Simulation summary

| formula | space group | functional | V/N [A^3/atom] |
|---|---|---|---|
| MgPdNiIn | F-43m | PBEsol | 15.3 |